DFT results

crystal  space group  case  theory  remark  result
Nb6FeSb2  P-62m  on the lattice of Nb6FeBi2  r²SCAN+rVV10  -  density of states within about 0.2 eV of the Fermi level 0.670 states/eV per atom
Ru2PtNiN  P4/mmm  at 10 GPa  DFT (PBEsol)  -  elastic constant C33 476.5 GPa; elastic constant C44 110.7 GPa; Poisson's ratio (Hill average) 0.336; longitudinal speed of sound in a polycrystal 6.168 km/s; transverse speed of sound in a polycrystal 3.066 km/s; elastic Debye temperature 452.8 K
ZrNbC2  P-6m2  at 5 GPa  WC  -  density of states within about 0.2 eV of the Fermi level 0.506 states/eV per atom; mean Fermi velocity 4.440 10⁵ m/s
Li4MnVP3O12  P1  -  PET-OMat-S (machine-learned potential)  -  shear modulus (Hill average) 39.85 GPa; Young's modulus (Hill average) 102.7 GPa; Poisson's ratio (Hill average) 0.289; longitudinal speed of sound in a polycrystal 6.862 km/s; transverse speed of sound in a polycrystal 3.740 km/s; elastic Debye temperature 548.4 K
NbSnS2Se2  C2/m  +4.5% shear strain between [010] and [001]  DFT-LDA  -  density of states within about 0.2 eV of the Fermi level 0.422 states/eV per atom
WNbPt2  Cmmm  on the lattice of WMoPt2  DFT (PBEsol)  -  density of states within about 0.2 eV of the Fermi level 0.720 states/eV per atom; mean Fermi velocity 4.553 10⁵ m/s; shear modulus (Hill average) 159.3 GPa; Young's modulus (Hill average) 412.1 GPa; Poisson's ratio (Hill average) 0.293; longitudinal speed of sound in a polycrystal 5.432 km/s
NaAgTa2N4  P1  at 4 GPa  DFT (PBEsol)  -  mean electron effective mass 0.52 m_e
Nb7Ge  Pm-3  -  r²SCAN+rVV10  -  formation energy -0.18 eV/atom
SiC2N4  Pn-3m  -  DFT (PBEsol)  -  onset of strong absorption (10 per μm) 4.326 eV; reflectance at 589 nm 8.052 %; refractive index at 589 nm 1.792; extinction coefficient at 589 nm 0.000; refractive index at 193 nm 1.153; extinction coefficient at 193 nm 1.180
LaIrZn  P-62m  -  r2SCAN meta-GGA  -  volume 20.8 Å³/atom
C6H16CoN10O8  P-1  +3.6% biaxial strain in the (001) plane, other dimensions held  optPBE-vdW  -  largest spin moment on one atom 2.647 μB
Ca2GdIn9  I4/mmm  -  SevenNet-l3i5 (machine-learned potential)  -  formation energy -0.38 eV/atom
Al3Se4  R-3m  -  r2SCAN meta-GGA  doubtful: it includes the strain energy of another functional's geometry  formation energy -0.82 eV/atom
Mo6Co7  R-3m  -  r2SCAN meta-GGA  -  net magnetic moment 0.90 μB/atom
CsNaI2O6  Pm  -  DD-RSH-CAM  -  onset of strong absorption (10 per μm) 6.539 eV; reflectance at 589 nm 6.925 %; refractive index at 589 nm 1.714; extinction coefficient at 589 nm 0.000; refractive index at 193 nm 2.187; extinction coefficient at 193 nm 0.107
AuSn4  I41/a  -  SCAN+rVV10  -  density of states within about 0.2 eV of the Fermi level 0.478 states/eV per atom
Ca2Ni2O5  P4/mmm  +2.4% biaxial strain in the (110) plane  DFT (PBEsol)  -  density of states within about 0.2 eV of the Fermi level 0.590 states/eV per atom; energy relative to the unstrained cell 10.38 meV/atom; mean in-plane stress, positive in tension 6.215 GPa
UFe4C4  I4/m  -  SevenNet-l3i5 (machine-learned potential)  doubtful: the cell is unstable against strain in DFT  shear modulus (Hill average) 66.00 GPa; Young's modulus (Hill average) 174.7 GPa; elastic constant C11 244.8 GPa; elastic constant C12 104.8 GPa; elastic constant C13 122.8 GPa; elastic constant C33 313.0 GPa
C2H6IBi  Pbca  -  optB88-vdW  -  volume 15.6 Å³/atom
Ca3HgO  Pm-3m  -  r²SCAN+rVV10  -  formation energy -1.55 eV/atom
LaAlF6  Fm-3m  -2% uniaxial strain along [110]  r2SCAN meta-GGA  -  computed smallest direct gap 7.265 eV
Ba2IrNiO6  Fm-3m  -  DFT (PBEsol)  -  volume 12.7 Å³/atom
Y2ScRu9  R-3m  on the lattice of Y2ScFe9  r2SCAN meta-GGA  -  net magnetic moment 0.18 μB/atom
HfZrTi2Te8  P2/m  -1.5% uniaxial strain along [100]  GAM  -  computed band gap 0.00 eV